Task: estimate the r2SCAN molecular dynamics result for the recoil ejection of O from the surface of fluorinated (001) surface of monoclinic HfO₂ with 7.6 bridging F per nm² (13.11 eV recoil of an O lying 0.21 Å below the topmost atom (2 O-Hf bonds to the surface) at 25° to the outward normal, random open azimuth, 1.06 nm² supercell, 0 K, one trajectory).
Answer: pull-back force on O at 5.13 fs 5.58 eV/Å, pull-back force on O at 10.07 fs 6.36 eV/Å, pull-back force on O at 16.87 fs 3.64 eV/Å, pull-back force on O at 25.85 fs 2.24 eV/Å, pull-back force on O at 37.25 fs 1.33 eV/Å and pull-back force on O at 51.47 fs 0.54 eV/Å